DFT results

At the LDA against the same mixture relaxed again level, WHgS$_{2}$ (space group P-6m2) (compare: mixture) shows a ΔE$_{LDA}$ vs. competing-phase mixture of 27 meV per atom.

According to LDA against the same mixture relaxed again, C$_{14}$H$_{3}$F$_{4}$ (space group P-6) (compare: mixture) has a ΔE$_{LDA}$ vs. competing-phase mixture of 63 meV per atom.

According to LDA against the same mixture, cubic perovskite MoPbO$_{3}$ (compare: mixture) has a ΔE$_{LDA}$ vs. competing-phase mixture of 66 meV per atom.

At the LDA against the same mixture relaxed again level, BeGa2O4 (space group P21/m) (compare: mixture) shows a ΔE$_{LDA}$ vs. competing-phase mixture of 72 meV per atom.

According to LDA against the same mixture relaxed again, CaY3O2N2 (space group P4/mmm) (compare: mixture) has a ΔE$_{LDA}$ vs. competing-phase mixture of 15 meV per atom.

According to LDA against the same mixture relaxed again, Mo$_{3}$W$_{3}$Mg$_{4}$O$_{16}$ (space group P3m1) (compare: mixture) has a ΔE$_{LDA}$ vs. competing-phase mixture of -16 meV per atom.

According to LDA against the same mixture relaxed again, Sr7LaPt2 (space group C2) (compare: mixture) has a ΔE$_{LDA}$ vs. competing-phase mixture of 42 meV per atom.

At the LDA against the same mixture relaxed again level, NiMoN2 (space group P63/mmc) (compare: mixture) shows a ΔE$_{LDA}$ vs. competing-phase mixture of 16 meV per atom.

At the LDA against the same mixture level, Ni$_{3}$Dy$_{2}$B$_{6}$ (space group Cmmm) (compare: mixture) shows a ΔE$_{LDA}$ vs. competing-phase mixture of -7 meV per atom.

At the LDA against the same mixture relaxed again level, Mg$_{6}$Sc$_{2}$N (space group P-3m1) (compare: mixture) shows a ΔE$_{LDA}$ vs. competing-phase mixture of 5 meV per atom.

At the LDA against the same mixture relaxed again level, Li2BaW2O8 (space group C2/c) (compare: mixture) shows a ΔE$_{LDA}$ vs. competing-phase mixture of 39 meV per atom.

At the LDA against the same mixture relaxed again level, Y5Ir2Bi (space group I4/mcm) (compare: mixture) shows a ΔE$_{LDA}$ vs. competing-phase mixture of 27 meV per atom.